Calculated properties

* rhombohedral Zr₃Te₂Se (No. 155): PBEsol enthalpy of formation -1.11 eV per atom
* InAu2Sb (P4/mmm): SevenNet-l3i5 (machine-learned potential) elastic constant C44 5.11 GPa, isotropic Poisson ratio (VRH) 0.434, polycrystalline longitudinal sound velocity 2.830 km/s, polycrystalline transverse sound velocity 0.966 km/s, θD from elastic constants 113.3 K
* CsNaTlPO4 (I-4): MACE-MPA-0 (machine-learned potential) atomic volume 18.3 Å3/atom
* La4SiGeBr4 (P2/m): HSE06+D3 atomic volume 33.8 Å3/atom